hydroxylated (-111) surface of monoclinic ZrO2, with 4.5 bridging OH groups per nm², methoxo(methyl)bis(methylcyclopentadienyl)hafnium adsorbed, surface cell area 1.33 nm²
functional: r2SCAN+rVV10
remark: includes a rearrangement of the surface
shortest distance from the molecule's O to the surface's Zr: 2.23 Å
shortest distance from the molecule's Hf to the surface's O: 2.26 Å
elongation of the molecule's most stretched Hf-O bond on adsorption: 15 %
net Bader charge of the adsorbed molecule: 0.02 e